DFT results

K2NaCuCl5 [Cmc2_1, #36] by r2SCAN+U+rVV10 => mean Bader charge (K) 0.85 e, mean Bader charge (Na) 0.88 e, mean Bader charge (Cu) 1.02 e, mean Bader charge (Cl) -0.72 e